Calculated properties

According to transition-state theory on RPBE with PBEsol's prefactor, a single Ru adatom at an A step (with a square microfacet), with In in every third site of its edge, of Ru(0001) (remark: the same calculation in r2SCAN+rVV10 missed its lab check on barriers; the adatom is metastable, as it's lower once it enters or rearranges the surface; the added element's arrangement is assumed; the prefactor is assumed, and may be tenfold off) has a push-out rate per path for descending the step at 25 °C of 16000 s⁻¹, a push-out rate per path for descending the step at 100 °C of 740000 s⁻¹, a push-out rate per path for descending the step at 250 °C of 5.9e+07 s⁻¹ and a push-out rate per path for descending the step at 400 °C of 6.8e+08 s⁻¹.
According to transition-state theory on RPBE with PBEsol's prefactor, a single Cu adatom at an A step (with a square microfacet), with Ti in every second site of its edge, of Cu(111) (remark: the same calculation in r2SCAN+rVV10 missed its lab check on barriers; the added element's arrangement is assumed; the prefactor is assumed, and may be tenfold off) has a push-out rate per path for descending the step at 25 °C of 2.4e+10 s⁻¹ and a push-out rate per path for descending the step at 100 °C of 5.8e+10 s⁻¹.